Simulation summary

## monoclinic BiInO$_2$ (space group No. 11), (20-1)-oriented surface
r²SCAN+rVV10 results
remark: perhaps lowered by a distortion
surface energy σ: 0.80 J/m2

## tetragonal Ag$_2$HgSiSe$_4$ (space group No. 121)
an optimally tuned hybrid (PBE-based) results
tuned short-range exact-exchange admixture: 30.8 %
Wannier spread Ω of the orbital used for tuning: 2.37 Å²